Computed values

gaseous AlH(NEt2), name: (diethylamido)hydridoaluminium; binary-encounter-Bethe (BEB) theory on Hartree-Fock orbitals with an ωB97M-V threshold (remark: not checked against measurements); total EI cross section (8 eV) 0.218 Å²; total EI cross section (10 eV) 0.781 Å²; total EI cross section (12 eV) 1.47 Å²; total EI cross section (15 eV) 3.05 Å²; total EI cross section (20 eV) 6.68 Å²; total EI cross section (30 eV) 11.8 Å²
gaseous Nb(NMe2)2, name: bis(dimethylamido)niobium; binary-encounter-Bethe (BEB) theory on Hartree-Fock orbitals with an ωB97M-V threshold (remark: not checked against measurements; Hartree-Fock's electronic state may differ from DFT's); total EI cross section (8 eV) 0.581 Å²; total EI cross section (10 eV) 1.56 Å²; total EI cross section (12 eV) 2.83 Å²; total EI cross section (15 eV) 4.94 Å²; total EI cross section (20 eV) 9.25 Å²; total EI cross section (30 eV) 15.5 Å²